Calculated properties

## Rb2ReO4 in C2/m, monoclinic
r2SCAN meta-GGA results
enthalpy of formation: -1.93 eV atom⁻¹

## CaRhAs2 in P4/nmm, tetragonal
r2SCAN meta-GGA results
enthalpy of formation: -0.87 eV atom⁻¹

## Rb2Pu3VO12 in P1
r2SCAN meta-GGA results
enthalpy of formation: -2.61 eV atom⁻¹

## Rb2LaZn3F12 in R-3m
r2SCAN meta-GGA results
enthalpy of formation: -2.97 eV atom⁻¹

## C9H6O3OsTe in P21/c, monoclinic
r2SCAN+rVV10 results
enthalpy of formation: -0.23 eV atom⁻¹

## IrAl2 in Cmcm
r2SCAN meta-GGA results
enthalpy of formation: -0.88 eV atom⁻¹

## Be2(BO3)(OH)·H2O in Cc
r2SCAN+rVV10 results
enthalpy of formation: -2.16 eV atom⁻¹

## SrNiRhSi2 in I-4m2, tetragonal
r2SCAN meta-GGA results
enthalpy of formation: -0.73 eV atom⁻¹

## Tm3Ir4Ge13 in Pm-3n, cubic
r2SCAN meta-GGA results
enthalpy of formation: -0.50 eV atom⁻¹

## Ba5AuZn4 in P4/mmm, tetragonal
r2SCAN meta-GGA results
enthalpy of formation: -0.28 eV atom⁻¹

## Nd2(CO3)3 in I213, cubic
r2SCAN meta-GGA results
enthalpy of formation: -2.42 eV atom⁻¹

## PuCoGeH2 in Cmcm, orthorhombic
r2SCAN meta-GGA results
enthalpy of formation: -0.46 eV atom⁻¹